First-principles data

Formula & Space group & Functional & Result & measured \\
\hline
CuNiCoFeO4 & Cm & r2SCAN+U & D_calc 6.00 g/cm3; E_compound − E_competing phases 32 meV per atom & - \\
Zr2Zn2Sn intermetallic & Cm & r2SCAN & D_calc 7.54 g/cm3; E_compound − E_competing phases 54 meV per atom; cohesive energy Ec 3.95 eV per atom; N(EF) 0.50 per eV per atom & - \\
beryllium oxide (BeO) & F-43m & r2SCAN & D_calc 3.04 g/cm3; E_compound − E_competing phases 7 meV per atom; cohesive energy Ec 6.29 eV per atom & BeO (P63mc): density 3000 kg/m³ (300 K), cohesive energy 1172 kJ/mol (heats of formation) \\
sodium vanadium oxide (NaV2O4) & Cmcm & r2SCAN & D_calc 4.51 g/cm3; E_compound − E_competing phases 36 meV per atom; cohesive energy Ec 5.64 eV per atom & - \\
GaGe14Sb & F-43m & r2SCAN & D_calc 5.31 g/cm3; E_compound − E_competing phases 45 meV per atom; cohesive energy Ec 3.71 eV per atom; N(EF) 0.01 per eV per atom & - \\
gallium selenide (Ga2Se3) & P3m1 & r2SCAN+rVV10 & D_calc 5.35 g/cm3; cohesive energy Ec 3.45 eV per atom & Ga2Se3 (phase not stated): cohesive energy 3.37 eV per atom (heats of formation) \\
Sc2CO & R-3m & r2SCAN & D_calc 4.09 g/cm3; cohesive energy Ec 6.75 eV per atom; N(EF) 0.022 per eV per atom & - \\
Ni3NbO6 & R3 & r2SCAN+U & D_calc 5.94 g/cm3; E_compound − E_competing phases 71 meV per atom; N(EF) 0.26 per eV per atom & - \\
Mn2NbAl intermetallic & Fm-3m & PBEsol & D_calc 7.32 g/cm3; E_compound − E_competing phases 20 meV per atom; N(EF) 0.75 per eV per atom & - \\
protactinium antimonide (PaSb) & R-3m & r2SCAN+rVV10 & D_calc 9.88 g/cm3; E_compound − E_competing phases 42 meV per atom; cohesive energy Ec 5.41 eV per atom; N(EF) 0.26 per eV per atom & - \\
CaMnAl2O6 & P21/c & r2SCAN+U+rVV10 & D_calc 4.19 g/cm3; E_compound − E_competing phases 4 meV per atom & - \\
Ni2GeTe5 & R-3m & r2SCAN+rVV10 & D_calc 7.22 g/cm3; E_compound − E_competing phases 12 meV per atom; cohesive energy Ec 3.49 eV per atom; N(EF) 0.48 per eV per atom & - \\
ScCoNi3As4 & Pmm2 & r2SCAN+rVV10 & D_calc 7.16 g/cm3; E_compound − E_competing phases 96 meV per atom; cohesive energy Ec 4.51 eV per atom; N(EF) 0.47 per eV per atom & - \\
HfSi2N4 & R-3 & r2SCAN+rVV10 & D_calc 5.80 g/cm3; E_compound − E_competing phases 99 meV per atom; cohesive energy Ec 6.52 eV per atom & - \\
In2Te3 & P61 & r2SCAN+rVV10 & D_calc 5.66 g/cm3; E_compound − E_competing phases 25 meV per atom; cohesive energy Ec 2.96 eV per atom & In2Te3 (F-43m): cohesive energy 2.72 eV per atom (heats of formation); In2Te3 (β, sphalerite, F-43m): density 5.73 g/cm³ \\
yttrium germanide (Y4Ge) & I4/mmm & r2SCAN & D_calc 4.27 g/cm3; cohesive energy Ec 4.27 eV per atom; N(EF) 0.788 per eV per atom & - \\